DFT results

| crystal | system | functional | remark | log10 of the defect's diffusivity in cm²/s (charge +1, at 100 °C) | log10 of the defect's diffusivity in cm²/s (charge +1, at 200 °C) | log10 of the defect's diffusivity in cm²/s (charge +1, at 300 °C) | log10 of the defect's diffusivity in cm²/s (charge +1, at 400 °C) |
|---|---|---|---|---|---|---|---|
| hydrogen interstitial (H_i) in amorphous InGaZnO₄ | 168-atom sample no. 5 | DD-PBE0 + transition-state theory with r2SCAN prefactors | a learned potential made the glass; the activation energy is too high, to judge by measurements | -17.8 | -14.5 | -12.3 | -10.7 |